First-principles data

- amorphous In-Ga-Zn-O (In:Ga:Zn = 3:1:1), O atom (bonded to 2 In and 2 Ga at 1.83 to 2.38 Å), quenched, defect-free, sample ID 1: HSE06 on r²SCAN geometries (remark: such values missed their lab check; a learned potential made the glass) C_Q(¹⁷O) 2.16 MHz
- amorphous form of InGaZnO<sub>4</sub>, O atom (bonded to 1 In, 1 Ga and 1 Zn; 3.09 Å from the defect) at interstitial H (charge +1; as a hydroxyl; nearest metals In at 2.4 Å, In at 2.7 Å, Zn at 2.8 Å, Ga at 2.8 Å and In at 2.9 Å): HSE06 on r²SCAN geometries (remark: such values missed their lab check; a learned potential made the glass) C_Q(¹⁷O) 5.25 MHz